According to r2SCAN+rVV10//rev-vdW-DF2, the reaction Si2H6* → 2 SiH3* on Mo(110) precovered with 8.0 O per nm² (1.12 nm² cell) (remark: the same calculation in rev-vdW-DF2 missed its lab check on clean surfaces' barriers; the layer rearranges into a higher form than its reference, and a lower one may exist; an adsorbed state may be short-lived) has a reverse activation barrier from the separately adsorbed products of 1.02 eV.

According to RPBE//rev-vdW-DF2, the reaction Ru(C6H6)(tmm)* → Ru(CH2C(CH)CH2)(C6H6)* + H* on Ru(0001) precovered with 12.6 O per nm² (1.59 nm² cell, tmm: trimethylenemethane) (remark: the barrier may be too low, as DFT didn't follow the whole path; the top lies below the separated reactants or products) has a reverse activation barrier from the separately adsorbed products of -0.17 eV.